Relaxed structures from a DFT study of the reaction SiHCl3* → SiCl3* + H* on Si-terminated CoSi2(111) precovered with 3.4 acac per nm²

They can include metastable forms and reference structures, such as a clean host or a free molecule. Learned potentials proposed many of the starting structures, and made any amorphous part.

A slab (C25Co48H35O10Si96), relaxed in rev-vdW-DF2 with the first 72 atoms held:
214
Lattice="13.1029 0 0 -6.5515 11.3475 0 0 0 32.5" pbc="T T F"
Si 4.368 0 6
Si 10.919 0 6
Si 1.092 1.891 6
Si 7.643 1.891 6
Si -2.184 3.783 6
Si 4.368 3.783 6
Si 1.092 5.674 6
Si 7.643 5.674 6
Si -2.184 7.565 6
Si 4.368 7.565 6
Si -5.46 9.456 6
Si 1.092 9.456 6
Co 2.184 0 6.772
Co 8.735 0 6.772
Co -1.092 1.891 6.772
Co 5.46 1.891 6.772
Co 2.184 3.783 6.772
Co 8.735 3.783 6.772
Co -1.092 5.674 6.772
Co 5.459 5.674 6.772
Co -4.368 7.565 6.772
Co 2.184 7.565 6.772
Co -1.092 9.456 6.772
Co 5.459 9.456 6.772
Si 0 0 7.544
Si 6.551 0 7.544
Si 3.276 1.891 7.544
Si 9.827 1.891 7.544
Si 0 3.783 7.544
Si 6.551 3.783 7.544
Si -3.276 5.674 7.544
Si 3.276 5.674 7.544
Si 0 7.565 7.544
Si 6.551 7.565 7.544
Si -3.276 9.456 7.544
Si 3.276 9.456 7.544
Si 2.184 0 9.088
Si 8.735 0 9.088
Si -1.092 1.891 9.088
Si 5.46 1.891 9.088
Si 2.184 3.783 9.088
Si 8.735 3.783 9.088
Si -1.092 5.674 9.088
Si 5.459 5.674 9.088
Si -4.368 7.565 9.088
Si 2.184 7.565 9.088
Si -1.092 9.456 9.088
Si 5.459 9.456 9.088
Co 0 0 9.861
Co 6.551 0 9.861
Co 3.276 1.891 9.861
Co 9.827 1.891 9.861
Co 0 3.783 9.861
Co 6.551 3.783 9.861
Co -3.276 5.674 9.861
Co 3.276 5.674 9.861
Co 0 7.565 9.861
Co 6.551 7.565 9.861
Co -3.276 9.456 9.861
Co 3.276 9.456 9.861
Si 4.368 0 10.633
Si 10.919 0 10.633
Si 1.092 1.891 10.633
Si 7.643 1.891 10.633
Si -2.184 3.783 10.633
Si 4.368 3.783 10.633
Si 1.092 5.674 10.633
Si 7.643 5.674 10.633
Si -2.184 7.565 10.633
Si 4.368 7.565 10.633
Si -5.46 9.456 10.633
Si 1.092 9.456 10.633
Si 6.589 0 12.169
Si 3.195 1.877 12.164
Si 9.742 1.875 12.182
Si 0.033 3.762 12.173
Si 6.61 3.768 12.182
Si 3.201 5.672 12.158
Si 9.743 5.66 12.176
Si 0.024 7.577 12.169
Si 6.608 7.57 12.173
Si -3.366 9.443 12.174
Si 3.191 9.472 12.177
Si -6.516 11.333 12.186
Co 4.337 7.569 12.844
Co 10.885 0 12.9
Co 4.332 3.773 12.867
Co 10.886 3.762 12.854
Co -2.235 7.552 12.881
Co -2.228 11.336 12.874
Co 1.062 5.684 13.104
Co 1.07 1.868 13.161
Co 7.641 1.866 13.207
Co 7.637 5.676 13.162
Co 7.639 9.439 13.215
Co 1.069 9.473 13.153
Si 5.4 5.673 13.435
Si 5.395 1.88 13.466
Si 11.947 1.885 13.542
Si -1.162 5.66 13.467
Si -1.167 9.447 13.475
Si 5.396 9.461 13.488
Si 2.232 3.779 13.695
Si 2.249 7.569 13.724
Si 8.814 3.769 13.79
Si -4.291 11.336 13.784
Si -4.282 7.56 13.865
Si 2.276 11.334 13.867
Si -1.874 3.788 15.137
Si 4.724 7.541 15.126
Si 11.172 0.028 15.229
Si 4.746 3.782 15.172
Si -1.946 7.567 15.196
Si -1.841 11.332 15.176
Si 1.559 5.676 15.406
Si 8.148 1.84 15.533
Si 1.539 1.883 15.464
Si 8.117 5.702 15.47
Si -4.991 9.427 15.523
Si 1.549 9.448 15.452
Co 5.93 1.872 15.61
Co -0.689 5.705 15.637
Co 5.906 5.678 15.583
Co -0.664 9.41 15.632
Co 5.878 9.456 15.658
Co -0.701 1.93 15.755
Co 2.623 3.777 15.943
Co 2.652 7.545 16.006
Co 2.617 0.005 16.086
Co 9.17 3.78 16.096
Co -3.956 7.58 16.358
Co 2.581 11.296 16.367
Si 3.821 9.378 16.549
Si 3.898 1.924 16.62
Si 0.346 3.84 16.567
Si 6.879 3.759 16.562
Si -2.739 5.626 16.608
Si 0.367 7.534 16.607
Si -6.285 11.334 16.569
Si 0.27 11.297 16.646
Si 3.859 5.656 16.686
Si 6.821 7.532 16.657
Si -2.641 9.465 16.72
Si 10.37 1.909 16.825
H 2.486 0.156 17.996
O 6.19 3.958 18.148
O 0.48 4.551 18.197
O 6.408 7.447 18.311
O 0.499 7.56 18.337
O -0.282 11.265 18.254
C 9.359 0.343 18.435
O 3.94 2.139 18.39
O 3.828 5.522 18.415
C -3.715 8.167 18.398
O -2.713 9.271 18.377
O -6.529 11.335 18.352
O 10.268 1.521 18.46
H 4.536 10.372 18.719
H -2.144 6.712 18.788
C 2.145 0.748 18.874
H 8.581 4.327 19.08
C 2.976 1.794 19.22
H -2.162 3.882 19.198
C -3.075 7.072 19.242
C -4.85 8.67 19.221
H 2.95 9.655 19.178
C 3.555 10.576 19.172
C 0.829 0.464 19.256
C 6.919 0.46 19.315
H -0.892 2.684 19.338
C 6.486 4.385 19.338
C -0.23 4.735 19.276
C 6.98 8.244 19.265
C 8.24 0.702 19.357
H 9.338 6.228 19.361
C 4.308 5.603 19.626
C 0.215 7.215 19.559
C -1.192 3.677 19.689
C 7.839 4.08 19.864
H 7.946 2.991 20.003
C -0.136 5.931 20
H -4.519 9.312 20.049
C 5.524 5.086 20.076
H 5.08 8.854 20.085
H 2.089 3.493 20.154
H 3.219 7.34 20.186
H -0.668 9.027 20.184
H 3.734 10.875 20.228
H 8.616 1.098 20.311
H 5.485 1.728 20.277
H -2.834 7.469 20.25
C 2.809 2.693 20.403
C 6.072 8.526 20.419
H 1.082 8.982 20.405
C 6 0.773 20.46
C 0.166 8.377 20.5
H -1.326 11.342 20.547
H 12.3 0.369 20.631
C 0.256 0.652 20.626
H 3.768 3.178 20.626
H 2.417 5.826 20.598
C 3.4 6.323 20.572
H -1.37 3.675 20.774
H 8.06 4.613 20.797
H 0.342 1.698 20.949
H -0.559 5.902 21.006
H 5.93 7.606 21.009
H 5.78 5.305 21.113
H 6.504 9.283 21.083
H 2.455 2.155 21.29
H 0.813 0.042 21.354
H 6.555 0.847 21.405
H 0.027 8.07 21.544
H 3.809 6.383 21.588
